Simulation summary

Task: estimate the r2SCAN+D3(BJ)-ATM+SOC result for In₅P₄Sb in Imm2 (under biaxial strain of -2.4% in the (100) plane).
Answer: mean atomic volume 26.3 Å3/atom